DFT (PBE) run on ordered Ta0.5Nb0.5N (P-6m2, No. 187), under biaxial strain of +1% in the (11-20) plane finished: lowest ω_opt(Γ) (< 0 if imaginary) = 134.3 cm⁻¹
SevenNet-l3i5 (machine-learned potential) run on AlLi (Fd-3m, No. 227), keeping the LiGa lattice finished: lowest ω_opt(Γ) (< 0 if imaginary) = 246.6 cm⁻¹
DFT (PBEsol) run on AlScO3 (P63/mmc, No. 194) finished: lowest ω_opt(Γ) (< 0 if imaginary) = 133.9 cm⁻¹, mean high-frequency relative permittivity = 4.101, isotropically averaged refractive index n(λ → ∞) = 2.025, double refraction (ne − no) = -0.086
PET-OMat-S (machine-learned potential) run on ordered In0.5Ga0.5As0.375Sb0.625 (Pmm2, No. 25) finished: lowest ω_opt(Γ) (< 0 if imaginary) = 28.39 cm⁻¹
DFT (LDA) run on FeSi-type CoGe, at p = 10 GPa finished: lowest ω_opt(Γ) (< 0 if imaginary) = 153.6 cm⁻¹
MACE-MPA-0+D3(BJ) (machine-learned potential) run on Al4Ga4N7P (Cm, No. 8) finished: lowest ω_opt(Γ) (< 0 if imaginary) = 91.89 cm⁻¹
PET-MAD-S 1.6 (machine-learned potential) run on wurtzite SiGe (P63mc), -1% uniaxial strain along [1-100] finished: lowest ω_opt(Γ) (< 0 if imaginary) = 81.25 cm⁻¹
PET-OMat-S+D3(BJ) (machine-learned potential) run on TiSiC2 (R3m, No. 160), under biaxial strain of +1.5% in the (0001) plane finished: lowest ω_opt(Γ) (< 0 if imaginary) = 157.3 cm⁻¹
MACE-MPA-0 (machine-learned potential) run on K2PbSnCl6 (P4/mmm) finished: lowest ω_opt(Γ) (< 0 if imaginary) = -46.31 cm⁻¹
rigid-ion Morse (force field) run on SnZrSr2O6 (P4/m, No. 83) finished: lowest ω_opt(Γ) (< 0 if imaginary) = 81.78 cm⁻¹
GFN1-xTB (tight binding) run on PbSi3C4 (P3m1), -0.75% uniaxial strain along [11-20] finished: lowest ω_opt(Γ) (< 0 if imaginary) = 91.67 cm⁻¹
DFT (PBE) run on Rh4ScY3 (Im-3m, No. 229) finished: lowest ω_opt(Γ) (< 0 if imaginary) = 73.18 cm⁻¹
PET-MAD-S 1.6 (machine-learned potential) run on ordered K0.4Na0.6I (I4/mmm, No. 139) finished: lowest ω_opt(Γ) (< 0 if imaginary) = 23.92 cm⁻¹
DFT (LDA) run on ordered Sn0.5Ge0.5Se (Pmc21, No. 26), -4.5% [100] uniaxial strain finished: lowest ω_opt(Γ) (< 0 if imaginary) = 33.42 cm⁻¹
CHGNet 0.3.0 (machine-learned potential) run on Ga2InAs3 (I-4m2, No. 119) finished: lowest ω_opt(Γ) (< 0 if imaginary) = 40.17 cm⁻¹
DFT (PBE) run on wurtzite AlAs finished: lowest ω_opt(Γ) (< 0 if imaginary) = 70.86 cm⁻¹
DFT (r2SCAN) run on CsRbPtCl6 (F-43m), at 8 GPa finished: lowest ω_opt(Γ) (< 0 if imaginary) = 77.27 cm⁻¹
PET-MAD-S 1.6 (machine-learned potential) run on ordered TiSi0.5Ge0.5 (C2/m, No. 12), under biaxial strain of +1.2% in the (001) plane finished: lowest ω_opt(Γ) (< 0 if imaginary) = 82.20 cm⁻¹
SevenNet-l3i5 (machine-learned potential) run on ordered Ge0.25Si0.75 (R3m, No. 160), +1.5% biaxial strain parallel to (0001), zero out-of-plane strain finished: lowest ω_opt(Γ) (< 0 if imaginary) = 114.0 cm⁻¹
DFT (PBE) run on YAlO3 (R-3c) finished: lowest ω_opt(Γ) (< 0 if imaginary) = 44.66 cm⁻¹
PET-OMAD-S (machine-learned potential) run on PtAu (P4/mmm), -1% biaxial strain in the (110) plane finished: lowest ω_opt(Γ) (< 0 if imaginary) = 104.6 cm⁻¹
DFT (PBEsol) run on SnZnS2 (Pmm2, No. 25) finished: lowest ω_opt(Γ) (< 0 if imaginary) = -99.18 cm⁻¹
DFT (PBE) run on GeCl2, sheet finished: lowest ω_opt(Γ) (< 0 if imaginary) = 56.42 cm⁻¹
PET-OMat-S (machine-learned potential) run on SnSi7 (R3), at 4.5 GPa finished: lowest ω_opt(Γ) (< 0 if imaginary) = 74.98 cm⁻¹
DFT (PBE) run on Li2Ca2AsSb (P4mm) finished: lowest ω_opt(Γ) (< 0 if imaginary) = -148.7 cm⁻¹
DFT (PBE) run on wurtzite SnC, under biaxial strain of +0.75% in the (0001) plane finished: lowest ω_opt(Γ) (< 0 if imaginary) = 98.24 cm⁻¹
PET-OMat-S (machine-learned potential) run on WPbNa6O8 (P2, No. 3) finished: lowest ω_opt(Γ) (< 0 if imaginary) = 48.69 cm⁻¹
MACE-MPA-0 (machine-learned potential) run on SrGeS3 (R32, No. 155) finished: lowest ω_opt(Γ) (< 0 if imaginary) = 30.22 cm⁻¹
DFT (PBE) run on ordered Mg0.5Cd0.5Se (R3m, No. 160) finished: lowest ω_opt(Γ) (< 0 if imaginary) = 44.62 cm⁻¹
GFN1-xTB (tight binding) run on ordered AgBr0.75Cl0.25 (Pm-3m, No. 221) finished: lowest ω_opt(Γ) (< 0 if imaginary) = 19.35 cm⁻¹
DFT (LDA) run on In2PN (P-4m2, No. 115) finished: lowest ω_opt(Γ) (< 0 if imaginary) = 85.47 cm⁻¹
DFT (r2SCAN) run on ordered Mg0.5Cd0.5S (R3m, No. 160) finished: lowest ω_opt(Γ) (< 0 if imaginary) = 65.19 cm⁻¹